Simulation summary

## tetragonal Ta-Ga-Al compound TaGa2Al in I-4m2, (100) surface plane, d_slab = 5.7 Å
DFT (PBEsol) results
density of states within about 0.2 eV of the Fermi level: 0.724 states/eV per atom